crystal & system & method & remark & result \\
\hline
Σ37 (610)[001] symmetric tilt grain boundary in fcc Al & - & RPBE & not checked against measurements & work of separation 1.32 J/m^2 \\
Mo-Mo contact between bcc (110) faces with interfacial O at 14.2 at/nm² & stack given from the bottom upwards, close-packed rows aligned & PBEsol & the same calculation in r2SCAN missed its lab check; an idealized interface & work of separation at the weakest cut 1.75 J/m^2 \\
the fcc Cu(111) / 3 H atoms per nm² / fcc Cu(111) junction & listed from the bottom up, close-packed rows parallel, the two leads aligned & RPBE & the same calculation in r2SCAN missed its lab check; an idealized interface & work of separation at the weakest cut 1.95 J/m^2 \\
Σ17 (530)[001] symmetric tilt grain boundary in CsCl-type IrAl & - & PBEsol & not checked against measurements & work of separation 3.36 J/m^2 \\